First-principles data

We ran DFT-HSE06 on the carbon interstitial (C_i) in the vicinity of the SiO$_2$–4H-SiC(1$\bar{1}$00) interface (1.1 Å into the amorphous SiO2 from interface 1, bonded to 1 C + 1 O at charge +2, bonded to 1 O + 2 Si at charge -2, Fermi level at the VBM of 4H-SiC, against graphite) (remark: one site in one model; includes a wider rearrangement of the stack; the defect moves or rebonds away from this site; not checked against measurements) and found that its ΔE$_f$, charge state +2 is 1.36 eV and its ΔE$_f$, charge state -2 is 9.98 eV. When the etch step *HfF4 + *O + HF(g) + HF(g) → *HfF4-F + *O-H + HF(g) (HF splitting its H-F bond over HfF4 and O, with a second HF as the proton's relay) on amorphous HfO2 with 6.7 F per nm² (at a site where one Hf atom starts bonded to O at 1.96, O at 2.03, O at 2.03, F at 2.16, F at 2.18, F at 2.25, F at 2.43 Å, 1.19 nm² cell) is calculated with r2SCAN+rVV10 (remark: one patch of a glass that a learned potential made; one site of one small amorphous model; the saddle covers only a later part of the step; the saddle may be that of another motion; the surface is metastable, as it has a lower form), the zero-point energy (ZPE) contribution to the barrier height, relative to the path's starting point is -0.01 eV and the ΔZPE‡ (separated reactants → TS) is 0.16 eV.